First-principles data

Compound, Symmetry, Functional, net magnetic moment μ [Bohr magnetons per atom]
TaMoSe3Te, P3m1, PBE+D3(BJ), 0.04